1. Zr₂In₂MnSe₆ [C2/m]: r2SCAN+rVV10 elastic constant (C44) 20.5 GPa, elastic constant (C55) 24.4 GPa, elastic constant (C66) 26.8 GPa, elastic constant (C15) -9.0 GPa, elastic constant (C25) 5.7 GPa, elastic constant (C35) 0.7 GPa
2. Cd₂Mg₂TeSe₃ [C2]: r2SCAN+rVV10 elastic constant (C44) 22.1 GPa, elastic constant (C55) 13.4 GPa, elastic constant (C66) 22.1 GPa, elastic constant (C15) -6.7 GPa, elastic constant (C25) 0.0 GPa, elastic constant (C35) 6.4 GPa
3. Y4GeSbSe2 [P2/m]: r2SCAN+rVV10 elastic constant (C46) 18.9 GPa
4. Pt₉PdSb₂ [P4/mmm]: r2SCAN elastic constant (C11) 268 GPa, elastic constant (C12) 201 GPa, elastic constant (C13) 184 GPa, elastic constant (C33) 236 GPa, elastic constant (C44) 56.0 GPa, elastic constant (C66) 69.0 GPa
5. Cu₂TaZrGe₄ [P4mm]: r2SCAN elastic constant (C11) 247 GPa, elastic constant (C12) 98.6 GPa, elastic constant (C13) 98.7 GPa, elastic constant (C33) 208 GPa, elastic constant (C44) 102 GPa, elastic constant (C66) 114 GPa
6. ScAg₄F₇ [C2/m]: r2SCAN (remark: elastically unstable) elastic constant (C11) 56.5 GPa, elastic constant (C12) 43.9 GPa, elastic constant (C13) 39.3 GPa, elastic constant (C22) 176 GPa, elastic constant (C23) 52.1 GPa, elastic constant (C33) 63.8 GPa
7. Al3O4F [Cc]: r2SCAN elastic constant (C11) 328 GPa, elastic constant (C12) 109 GPa, elastic constant (C13) 127 GPa, elastic constant (C22) 434 GPa, elastic constant (C23) 107 GPa, elastic constant (C33) 396 GPa
8. Er₂O₂CN₂ [P3̄m1]: r2SCAN elastic constant (C11) 206 GPa, elastic constant (C12) 102 GPa, elastic constant (C13) 95.4 GPa, elastic constant (C33) 268 GPa, elastic constant (C44) 9.4 GPa, elastic constant (C14) -3.6 GPa
9. Hf4GaSnC2 [P-6m2]: r2SCAN elastic constant (C11) 295 GPa, elastic constant (C12) 75.6 GPa, elastic constant (C13) 83.6 GPa, elastic constant (C33) 277 GPa, elastic constant (C44) 106 GPa
10. TaW3 [Cmmm]: r2SCAN elastic constant (C11) 488 GPa, elastic constant (C12) 192 GPa, elastic constant (C13) 189 GPa, elastic constant (C22) 443 GPa, elastic constant (C23) 219 GPa, elastic constant (C33) 469 GPa
11. Cd₂P₃I [C2/c]: r2SCAN elastic constant (C46) -4.4 GPa
12. Au₃Ag₃Cu₂ [Immm]: r2SCAN elastic constant (C11) 168 GPa, elastic constant (C12) 107 GPa, elastic constant (C13) 123 GPa, elastic constant (C22) 169 GPa, elastic constant (C23) 125 GPa, elastic constant (C33) 143 GPa
13. ZnFeSc [Imma]: r2SCAN elastic constant (C11) 199 GPa, elastic constant (C12) 43.9 GPa, elastic constant (C13) 58.6 GPa, elastic constant (C22) 154 GPa, elastic constant (C23) 74.2 GPa, elastic constant (C33) 160 GPa
14. NiSb3(PO4)6 [R3]: r2SCAN+U elastic constant (C11) 135 GPa, elastic constant (C12) 24.5 GPa, elastic constant (C13) 53.2 GPa, elastic constant (C33) 120 GPa, elastic constant (C44) 53.7 GPa, elastic constant (C14) -6.1 GPa
15. In₄PdSr [Cmcm]: r2SCAN elastic constant (C11) 97.8 GPa, elastic constant (C12) 29.0 GPa, elastic constant (C13) 50.0 GPa, elastic constant (C22) 103 GPa, elastic constant (C23) 35.6 GPa, elastic constant (C33) 77.2 GPa
16. IrAgCa₂O₆ [P1]: r2SCAN elastic constant (C45) 1.7 GPa, elastic constant (C46) -4.0 GPa, elastic constant (C56) -0.6 GPa